First-principles data

Compound	Space group	System	experimental value	Method	Result
Sc$_{4}$SbS$_{2}$(023) surface	Cmcm	-	-	r2SCAN meta-GGA	work function 3.1 eV
Cu$_{24}$OTe$_{16}$	Pmm2	-	-	r2SCAN meta-GGA	density 7.58 g/cm³; energy above competing phases 93 meV/atom; cohesive energy 3.26 eV/atom; states at Fermi level 0.44 per eV per atom
SrCaAg2As2	P-3m1	-	-	rev-vdW-DF2	magnetic moment 0.0 μB per atom
V5WSi2	Pmn21	-	-	r2SCAN meta-GGA	spread of the superconducting gap over the Fermi surface in r2SCAN 39 %; coherence length without defects in r2SCAN 3 nm; London penetration depth without defects in r2SCAN 121 nm; product of λ and the phonons' mean square energy in r2SCAN 1023 meV²; logarithmic mean energy of the phonons that couple in r2SCAN 25.5 meV
ErOI	P4/nmm	temperature: 300	-	r2SCAN+rVV10	lattice thermal conductivity along c at 300 K by the Boltzmann equation in r2SCAN 0.67 W/(m K)
FeTiO$_{3}$ (ferrous titanate)	P-1	-	FeTiO3 (ilmenite, R-3): formation enthalpy = -1236.6 kJ/mol (298 K)	r2SCAN+U	formation energy -2.6 eV per atom
Re$_{6}$OsIr(0001) surface	P-6m2	-	-	r2SCAN meta-GGA	surface energy 2.9 J/m²
CuBS$_{2}$	I-42d	carriers: both	-	full matrix elements in PBEsol, on HSE06's bands	electron mobility from full matrix elements 900 cm²/(V s); hole mobility from full matrix elements 430 cm²/(V s)
BeMoO$_{4}$ (beryllium molybdate)	F-43m	-	-	DFT (PBEsol)	formation energy -2.2 eV per atom
La16As2O16Te3Se2	C2/m	-	-	r2SCAN+rVV10 with the gap of HSE06, with independent particles	film's extinction coefficient k at 193 nm 1.20; film's refractive index n at 193 nm 2.52
SrAgHfTaO$_{6}$	P2$_{1}$	-	-	r2SCAN meta-GGA	volume 13 Å³ per atom
MgHf$_{2}$N$_{3}$	P-3m1	-	-	r2SCAN meta-GGA	calculated band gap 0.0 eV